Crystal; Symmetry; Case; Method; Remark; Result
hydroxylated anatase TiO2(001), with 4.7 terminal OH per nm²; -; "O atom (in C2H4O; bonded to C, and to Ti of the surface) of reacted MeCHO (turned into C2H5O2 (with OH from the slab, on Ti)), coverage 0.78 per nm²"; r2SCAN on r2SCAN+rVV10 geometries; "the real surface's full reconstruction is left out; other products may be lower"; "ground-state Bader charge of O -1.12 e; Bader charge on O in the core-hole state, including the charge of the hole -0.69 e; adsorbate's uptake of Bader electrons in response to core ionisation (overstates the charge transfer) 0.45"
monoclinic HfO2; P21/c; Sr on Hf's site next to interstitial F, charge -3; r2SCAN; -; "Bader charge of one O atom 3.0 Å from the defect center (lower value of the 2 types at that distance) -1.36 e; Bader charge of one O atom 3.0 Å from the defect center (higher value of the 2 types at that distance) -1.30 e; Bader charge of one O atom 3.2 Å from the defect center -1.35 e; Bader charge of one Hf atom 3.2 Å from the defect center 2.66 e; Bader charge of one O atom 3.3 Å from the defect center -1.34 e; Bader charge of one O atom 3.4 Å from the defect center -1.33 e"
hydroxyl-terminated bixbyite In2O3(111) with 3.4 bridging OH groups per square nanometer; -; "surface O atom (bonded to In, and to W of the adsorbate; 0.6 Å above the adsorbate-free surface's top heavy atom) beside the adsorbed product of the step O-H* + WF6 → O-WF5* + HF, surface concentration Γ = 0.56 nm⁻²"; r2SCAN on r2SCAN+rVV10 geometries; "the product may have lower forms; less sure, as electrons probably drifted into a level that the hole pulls down"; Bader charge on O in the core-hole state, including the charge of the hole -0.63 e
rutile germanium oxide; P4_2/mnm; arsenic–aluminum defect pair (As(Ge)–Al(Ge)), charge 0, atom: O with 1 As at 1.80 Å, 1 Al at 1.91 Å and 1 Ge at 1.93 Å, 1.8 Å from the defect; r2SCAN; -; "ground-state Bader charge of O -1.31 e; Δq_Bader(O) relative to the pristine bulk -0.02 e"
hydroxyl-terminated α-Al2O3(0001) at a bridging OH coverage of 15.3 nm⁻²; -; "surface O atom (bonded to H and 2 Al, and to Al of the adsorbate; level with the adsorbate-free surface's top heavy atom) beside the adsorbed product of the step O-AlMeCl* + O3 → O-AlCl(CH2-OOOH)* (earlier: AlMe2Cl monomer binds at O-H and loses Me as CH4), surface concentration Γ = 0.73 nm⁻²"; r2SCAN on r2SCAN+rVV10 geometries; the product may have lower forms; "ground-state Bader charge of O -1.51 e; Bader charge on O in the core-hole state, including the charge of the hole -0.95 e"
bare β-Si3N4(0001); -; "O atom (in C12H9Co2O6; bonded to C, and to Si of the surface; O-C 1.32 Å, O-surface Si 1.69 Å; one of 2 alike) of reacted dicobalt hexacarbonyl tert-butylacetylene (split into C12H9Co2O6 (on N and Si) and H (on N)), coverage 0.67 per nm²"; r2SCAN on r2SCAN+rVV10 geometries; "the surface is metastable, as it has a lower form; other products may be lower"; "ground-state Bader charge of O -1.39 e; Bader charge on O in the core-hole state, including the charge of the hole -0.82 e; adsorbate's uptake of Bader electrons in response to core ionisation (overstates the charge transfer) 0.30; initial-state O 1s CLS range over like atoms (max − min) 0.39 eV"
hydroxylated (001) face of monoclinic-phase ZrO2 bearing 7.5 bridging OH groups per square nanometer; -; "surface O atom (bonded to 2 Zr, and to Zr of the adsorbate; 0.6 Å below the adsorbate-free surface's top heavy atom; one of 2 alike) beside the adsorbed product of the step O-H* + Zr(NEtMe)4 → O-Zr(NEtMe)3* + HNEtMe, surface concentration Γ = 0.93 nm⁻²"; r2SCAN on r2SCAN+rVV10 geometries; the product may have lower forms; "ground-state Bader charge of O -1.32 e; Bader charge on O in the core-hole state, including the charge of the hole -0.82 e; initial-state O 1s CLS range over like atoms (max − min) 0.21 eV"
bare GaN(10-10); -; "O atom (in CHO2; bonded to C, and to Ga of the surface; one of 2 alike) of reacted HCOOH (split into CHO2 (on Ga) and H (on N)), coverage 1.01 per nm²"; r2SCAN on r2SCAN+rVV10 geometries; other products may be lower; "ground-state Bader charge of O -1.23 e; Bader charge on O in the core-hole state, including the charge of the hole -0.71 e; adsorbate's uptake of Bader electrons in response to core ionisation (overstates the charge transfer) 0.24; initial-state O 1s CLS range over like atoms (max − min) 0.06 eV"
added oxygen atom in amorphous Ti42C17N41; -; individual cell, minimum-energy site, local environment: Ti at 1.87, 1.99, 2.01, 2.25 Å; r2SCAN; a learned potential made the glass; "Bader atomic charge q(O) -1.24 e; approximate partial atomic volume of oxygen 5.8 Å³; greatest distance moved by a host atom (one of the titanium atoms) 0.25 angstrom"
clean In0.5Ga0.5As(110) slab; -; O atom (bonded to Mo, and to Ga of the surface) of intact adsorbed MoO2Cl2, surface concentration Γ = 0.69 nm⁻²; r2SCAN on r2SCAN+rVV10 geometries; the alloy is an ordered stand-in; ground-state Bader charge of O -0.96 e
m-HfO2(010) between two Mo(110) contacts (5.6 extra O/nm²); -; "O atom (bonded to 1 Mo at 1.93 Å and 1 Hf at 1.98 Å with an angle of 111°; 2.4 Å from the defect's centre; 2.0 Å into the monoclinic HfO2(010) from the electrode's outer plane) at interstitial H (4.1 Å into the monoclinic HfO2(010) from the electrode's outer plane) in a stack"; r2SCAN; "one small model of the interface; includes a wider rearrangement of the stack; atoms move off their sites"; "ground-state Bader charge of O -1.19 e; core-hole-induced increase in on-site electron occupation for bands within about 1 eV of EF -0.03"
TiN(111)/orthorhombic Hf0.5Zr0.5O2/TiN(111) stack; -; "O atom (bonded to 1 Zr at 2.02 Å and 3 Ti at 2.07 to 2.12 Å; 2.9 Å from the defect's centre; 1.1 Å outside the electrode's outer plane that the polarization points towards) at Cl on O's site (1.6 Å into the orthorhombic Hf0.5Zr0.5O2 from the electrode's outer plane that the polarization points towards) in a stack"; r2SCAN; "one small model of the interface; includes a wider rearrangement of the stack; atoms move off their sites; the stack's own moments are left out"; ground-state Bader charge of O -1.37 e
beta-gallia; C2/m; sulfur–nitrogen defect pair (S(O)–N(O)), q = +1, 3-fold coordinated O site, host O–Ga bond lengths 1.84–1.94 Å; r2SCAN; -; "average partial charge from Bader analysis of 2 oxygen atoms 3.6 Å away from the defect center -1.30 e; average partial charge from Bader analysis of 2 oxygen atoms 4.0 Å away from the defect center -1.28 e"
α-cristobalite SiO2(101) surface with 4.9 single silanol groups per nm²; -; "surface O atom (bonded to H and Si, and to Ga of the adsorbate; donating an H bond to O; level with the adsorbate-free surface's top heavy atom) beside intact adsorbed Ga2Cl6, surface concentration Γ = 0.61 nm⁻²"; r2SCAN on r2SCAN+rVV10 geometries; partly dissociated, with a bond stretched by over 18%; "ground-state Bader charge of O -1.45 e; Bader charge on O in the core-hole state, including the charge of the hole -0.92 e"
hafnium zirconate (HfZrO4); Pc; yttrium–magnesium defect pair (Y(Zr)–Mg(Hf)), polar orthorhombic phase, Hf and Zr in alternate (001) planes, charge -1, atom: O with 1 O at 1.50 Å, 1 Mg at 2.22 Å, 1 Y at 2.29 Å and 1 Zr at 2.34 Å, 2.2 Å from the defect; r2SCAN; -; "ground-state Bader charge of O -0.79 e; Δq_Bader(O) relative to the pristine bulk 0.53 e"
a-ZrO2 with Pt(111) top and bottom electrodes; -; "O atom (bonded to 4 Zr at 2.07 to 2.43 Å; 3.7 Å into the amorphous ZrO2 from the electrode's outer plane) in a stack"; r2SCAN; one small model of the interface; "ground-state Bader charge of O -1.37 e; core-hole-induced increase in on-site electron occupation for bands within about 1 eV of EF 0.00"
(10-10)-oriented AlN whose outermost Al atoms each carry one OH and whose outermost N atoms each carry one H; -; "surface O atom (bonded to H and Al, and to In of the adsorbate; donating an H bond to O; level with the adsorbate-free surface's top heavy atom) beside the adsorbed product of the step O-H* + InMe3 → O-InMe2* + CH4, surface concentration Γ = 1.08 nm⁻²"; r2SCAN on r2SCAN+rVV10 geometries; "the surface is metastable, as it has a lower form; the product may have lower forms"; "ground-state Bader charge of O -1.47 e; Bader charge on O in the core-hole state, including the charge of the hole -0.89 e"
amorphous Ta2O5 surface with OH at an areal density of 4.7 nm⁻²; -; "surface O atom (bonded to 2 H and Ta; donating an H bond to Cl; 2.0 Å below the adsorbate-free surface's top heavy atom) beside the adsorbed product of the step O-H* + TaCl5 → O-TaCl4* + HCl, surface concentration Γ = 0.79 nm⁻²"; r2SCAN on r2SCAN+rVV10 geometries; "one small patch, and a learned potential made the glass; the surface is metastable, as it has a lower form; the product may have lower forms"; "ground-state Bader charge of O -1.30 e; Bader charge on O in the core-hole state, including the charge of the hole -0.96 e"
tetragonal hafnium orthosilicate (HfSiO4); I4_1/amd; titanium–nitrogen defect pair (Ti(Hf)–N(O)), q = +1; r2SCAN; -; "Bader charge of one O atom 2.9 Å from the defect center -1.46 e; Bader charge of one O atom 3.1 Å from the defect center -1.44 e; Bader charge of one Si atom 3.1 Å from the defect center 3.18 e; Bader charge of one O atom 3.4 Å from the defect center -1.48 e; Bader charge of one O atom 3.5 Å from the defect center -1.48 e; Bader charge of one Si atom 3.8 Å from the defect center 3.18 e"
La2O3(0001) (hexagonal, hydroxylated, 10.0 OH/nm²); -; "surface O atom (bonded to 2 La, and to Ti of the adsorbate; 0.1 Å below the adsorbate-free surface's top heavy atom) beside the adsorbed product of the step O-Ti(NMe2)3* + H2O → O-Ti(NMe2)2(OH)* + HNMe2 (earlier: Ti(NMe2)4 binds at O-H and loses NMe2 as HNMe2), surface concentration Γ = 0.83 nm⁻²"; r2SCAN on r2SCAN+rVV10 geometries; "one of several forms of this termination; the surface is metastable, as it has a lower form; the product may have lower forms; a little less sure, as it converged slowly"; Bader charge on O in the core-hole state, including the charge of the hole -0.76 e
(0001) face of wurtzite-structure ZnO after hydroxylation, carrying 5.6 OH bridges per nm²; -; "surface O atom (bonded to 2 H and Zn; donating an H bond to F, donating an H bond to O; 0.5 Å above the adsorbate-free surface's top heavy atom) beside intact adsorbed MoF6, surface concentration Γ = 0.92 nm⁻²"; r2SCAN on r2SCAN+rVV10 geometries; "the slab has an unscreened polarization field; partly dissociated, with a bond stretched by over 18%; a bond of the surface opens"; "ground-state Bader charge of O -1.36 e; Bader charge on O in the core-hole state, including the charge of the hole -1.05 e"
periclase (magnesia); -; titanium–sodium defect pair (Ti(Mg)–Na(Mg)), charge +1, atom: O with 1 Ti at 1.93 Å, 4 Mg at 2.06 to 2.31 Å and 1 Na at 2.24 Å, 1.9 Å from the defect; r2SCAN; -; "ground-state Bader charge of O -1.47 e; Δq_Bader(O) relative to the pristine bulk 0.20 e"
bare Mo(110); -; O atom (bonded to N, and to Mo of the surface) of intact adsorbed Co(CO)3(NO), coverage 0.89 per nm²; r2SCAN on r2SCAN+rVV10 geometries; -; "ground-state Bader charge of O -0.61 e; Bader charge on O in the core-hole state, including the charge of the hole -0.46 e; adsorbate's uptake of Bader electrons in response to core ionisation (overstates the charge transfer) 0.81"
zircon (ZrSiO4); -; vacancy–yttrium defect pair (V(O)–Y(Zr)), charge -1, atom: O with 1 Si at 1.61 Å, 1 Zr at 2.20 Å and 1 Y at 2.24 Å, 2.2 Å from the defect; r2SCAN; the vacancy's electrons may be shared out unevenly; "ground-state Bader charge of O -1.50 e; Δq_Bader(O) relative to the pristine bulk -0.02 e"